Q: What does r2SCAN with spin–orbit coupling give for intermetallic Fe<sub>3</sub>Ga<sub>2</sub> (R-3m, No. 166)?
A: The orbital contribution to the Fe magnetic moment with spins oriented along the c axis is 0.053 μB and the orbital moment per Fe atom (M ∥ a) is 0.055 μB.